Computed values

Crystal & Space group & System & Method & Result & observed \\
\hline
10H-ZnS & P6$_3$mc & strained +2.25% in shear between [11$\bar{2}$0] and [1$\bar{1}$00] & HSE06 & calculated band gap 3.36 eV & unstrained ZnS (zincblende, F-43m): band gap 3.54 eV (300 K, direct) \\
YOs2Ge2 & I4/mmm & - & MACE-MPA-0 (machine-learned potential) & volume 18.2 Å³/atom & - \\
orthorhombic Fe-Pt compound FePt$_5$ & Cmmm & - & PBEsol & net moment 0.75 μB/atom & - \\
tetragonal Sr-Y-Ag compound SrY$_4$Ag$_5$ & P4/mmm & - & PET-OMat-S (machine-learned potential) & elastic constant C44 25.09 GPa; Poisson's ratio (Hill average) 0.307; longitudinal speed of sound in a polycrystal 3.648 km/s; transverse speed of sound in a polycrystal 1.924 km/s; elastic Debye temperature 218.1 K & - \\
trigonal GeSb$_4$S$_7$ & P$\bar{3}$m1 & - & TASK & hole mass (harmonic mean over directions) 0.409 m_e & - \\
monoclinic SbP$_5$ & Cm & - & r²SCAN+D3(BJ) & density of states within about 0.2 eV of the Fermi level 0.048 states/eV per atom & - \\
orthorhombic Pb$_3$GeS$_4$ & Pmn2$_1$ & - & r2SCAN & volume 25.9 Å³/atom & - \\
Mg3HfTi2Ag6 & Cmmm & - & HSE06 & density of states within about 0.4 eV of the Fermi level 0.435 states/eV per atom; spin polarisation near the Fermi level 10.46 %; largest spin moment on one atom 1.190 μB & - \\